First-principles data

Q: What does RPBE//rev-vdW-DF2 give for the reaction 3 Ni2Si(s) + Ni(PF3)4(g) → 1/3 Ni5P4(s) + 8/3 Ni2P(s) + 3 SiF4(g) (remark: this method missed its lab check, putting depositions too far uphill)?
A: The reaction energy from total electronic energies is -8.03 eV, the reaction Gibbs energy at 200 °C with all gaseous species at partial pressures of 1 bar is -9.39 eV, the reaction Gibbs energy at 300 °C with all gaseous species at partial pressures of 1 bar is -9.64 eV and the reaction Gibbs energy at 400 °C with all gaseous species at partial pressures of 1 bar is -9.89 eV.

Q: What does transition-state theory on r2SCAN+rVV10 give for the reaction O-H* + SiH3Me → O-SiH2Me* + H2 (SiH3Me = methylsilane) on amorphous Al2O3 with 7.2 OH per nm² (1.11 nm² cell, gas at 10 Pa) (remark: this method missed its lab check on sticking probabilities; a higher saddle may lie on the way; one patch of a glass that a learned potential made; other bonds change too; the slab has a lower form)?
A: The log kb (base 10, backward reaction, s⁻¹) at 250 °C is 0.4 and the log10 of the reaction probability per impingement at T = 250 °C is -6.8.